Crystal  Case  Method  Remark  Quadrupole coupling C_Q of ¹⁷O [MHz]
amorphous phase of InGaZnO$_{4}$ (270 K/ps quench)  O atom (bonded to 2 In and 1 Zn at 1.96 to 2.13 Å), sample 6, generated by quenching, no defect introduced  r2SCAN with semicore states  such values missed their lab check; a learned potential made the glass  5.63